PET-OMat-S (machine-learned potential) gives orthorhombic intermetallic SrRu2Ga5 [No. 71] a frequency of the lowest Γ-point optical mode (negative values denote imaginary frequencies) of 33.39 cm⁻¹.
EAM (force field) predicts that Co2Pd2Cu3 [Imm2] has a frequency of the lowest Γ-point optical mode (negative values denote imaginary frequencies) of 49.19 cm⁻¹.
PET-MAD-S 1.6 (machine-learned potential) predicts that hexagonal indium copper aluminum oxide InCuAl2O4 [No. 187] (-1.5% uniaxial strain along [11-20]) has a frequency of the lowest Γ-point optical mode (negative values denote imaginary frequencies) of 63.94 cm⁻¹.
rVV10 gives C3H3N3S3 [P-1] a frequency of the lowest Γ-point optical mode (negative values denote imaginary frequencies) of 22.94 cm⁻¹.
HSE predicts that tetragonal intermetallic NbRu5PtAl5 [No. 119] has a frequency of the lowest Γ-point optical mode (negative values denote imaginary frequencies) of 102.1 cm⁻¹.
SevenNet-l3i5 (machine-learned potential) gives rhombohedral chromium cobalt tin silicide Cr4Co8Sn3Si [No. 166] a frequency of the lowest Γ-point optical mode (negative values denote imaginary frequencies) of -42.09 cm⁻¹.
GGA-PBEsol gives FeSbP [Pmn21] a frequency of the lowest Γ-point optical mode (negative values denote imaginary frequencies) of 95.49 cm⁻¹.
MACE-MPA-0 (machine-learned potential) predicts that Ag2PdAu9 [C2/m] has a frequency of the lowest Γ-point optical mode (negative values denote imaginary frequencies) of 48.37 cm⁻¹.
MACE-MPA-0 (machine-learned potential) gives hexagonal intermetallic Zr3RhFe2Al3 [No. 189] a frequency of the lowest Γ-point optical mode (negative values denote imaginary frequencies) of 92.07 cm⁻¹.
PET-MAD-S 1.6+D3(BJ) (machine-learned potential) predicts that BeCd3Zn6S10 [Pm] has a frequency of the lowest Γ-point optical mode (negative values denote imaginary frequencies) of 33.26 cm⁻¹.
MACE-MPA-0 (machine-learned potential) predicts that tetragonal intermetallic TiCo2Sn [No. 123] (+1% biaxial strain in the (001) plane, other dimensions held) has a frequency of the lowest Γ-point optical mode (negative values denote imaginary frequencies) of 121.3 cm⁻¹.
SevenNet-l3i5 (machine-learned potential) gives Be2Si2PAs3 [C2] a frequency of the lowest Γ-point optical mode (negative values denote imaginary frequencies) of 132.4 cm⁻¹.